First-principles data

Mo2O7Sr (P-1, no. 2) was studied in r²SCAN, where its formation enthalpy equals -2.44 eV atom⁻¹.

In2Sn (I4/mmm, no. 139) (no spin) was studied in r²SCAN, where its formation enthalpy equals 0.08 eV atom⁻¹.

Within r2SCAN+rVV10, Br6SiYb (P-3, no. 147) is found to have a formation enthalpy of -1.35 eV atom⁻¹.

Mn2BO4 (Pnma) was studied in r2SCAN+U, where its formation enthalpy equals -2.29 eV atom⁻¹.

AsSc3Se6 (Cm, no. 8) was studied in r2SCAN+rVV10, where its formation enthalpy equals -1.41 eV atom⁻¹.

Nb6Mn6ZnGaSi4 (P-62m) was studied in r²SCAN, where its formation enthalpy equals -0.45 eV atom⁻¹.

Cr2FeP3 (Pnma, no. 62) was studied in GGA-PBEsol, where its formation enthalpy equals -0.67 eV atom⁻¹.

Within r²SCAN, La2NbO5 (P4mm, no. 99) is found to have a formation enthalpy of -3.25 eV atom⁻¹.

Within r²SCAN, GeMgP3Sr2 (P21/c, no. 14) (no spin) is found to have a formation enthalpy of -1.01 eV atom⁻¹.

Within r2SCAN+rVV10, Pd2Te (Ama2, no. 40) is found to have a formation enthalpy of -0.30 eV atom⁻¹.

Within r²SCAN, K9Sr2Si3O12(NO3) (R3) is found to have a formation enthalpy of -2.24 eV atom⁻¹.

CrMoN4Sc2 (P1, no. 1) was studied in r²SCAN, where its formation enthalpy equals -1.40 eV atom⁻¹.

Experiment gives Fe2O5Ti (pseudobrookite, Cmcm) a formation enthalpy of -1753.5 kJ/mol (298 K). Fe2O5Ti (C2, no. 5) was studied in r2SCAN+U, where its formation enthalpy equals -2.24 eV atom⁻¹.

Within r²SCAN, HfNb2O5 (P21/c) is found to have a formation enthalpy of -3.01 eV atom⁻¹.

Within r2SCAN+rVV10, Sn2RuSe6 (I4/mmm) is found to have a formation enthalpy of -0.17 eV atom⁻¹.

Within r2SCAN+rVV10, La2O5Sn (P-1, no. 2) is found to have a formation enthalpy of -3.10 eV atom⁻¹.